Simulation summary

Within DFT-PBEsol, Al5W3 (Pmmm) (on the lattice of Ta3Al5) is found to have a DOS near EF (about ±0.2 eV) of 0.696 states/eV per atom.